DFT results

When Si self-diffusion along the Σ19 (331)[1-10] symmetric tilt grain boundary in diamond-cubic Si (charge 0) is calculated with HSE06 (remark: not checked against measurements; not relaxed in its magnetic state), the formation energy of the Si vacancy is 3.07 eV.